With r²SCAN+rVV10, we obtain for 1L-Ga2Se3 (α-In2Se3 type) (at -4% biaxial strain, uniform polarization reversal at fixed lattice, starting with the fourfold metal below and sixfold above, s is the path length over all atoms) (remark: not checked against measurements) an energy relative to the start at s = 2.01 Å of 102.8 meV per 5-atom cell and an energy relative to the start at s = 2.23 Å of 102.6 meV per 5-atom cell.